HSE06 ΔSCF on r²SCAN+rVV10 geometries run on bare monoclinic HfO2(001), C atom (bonded to 3 H and N; one of 6 alike) of intact adsorbed HfCp(NMe2)3, coverage 0.95 per nm² (remark: its lab check passed, but had no case like this; the surface is metastable, as it has a lower form; partly dissociated, with a bond stretched by over 18%; a bond of the surface opens) finished: binding energy E_b of the carbon 1s level with respect to the vacuum level of the surface without adsorbates (calibrated to one measured line) = 290.51 eV